Calculated properties

We ran DD-RSH-CAM on interstitial Pt in CaF2 (Fm-3m) and found that its nearest-neighbour Pt–F distance, charge state +2 is 2.17 angstrom, its nearest-neighbour Pt–F distance, charge state +1 is 2.24 angstrom, its nearest-neighbour Pt–F distance, charge state 0 is 1.97 angstrom and its nearest-neighbour Pt–Ca distance, charge state -2 is 2.53 angstrom.